Simulation summary

formula & symmetry & functional & result \\
\hline
tetragonal V2ZrCo3 & P4/mmm, No. 123 & MACE-MPA-0 (machine-learned potential) & formation energy -0.13 eV/atom \\
hexagonal Mg4CuPdGe2 & P-6m2, No. 187 & SG4 & density of states within about 0.2 eV of the Fermi level 0.355 states/eV per atom \\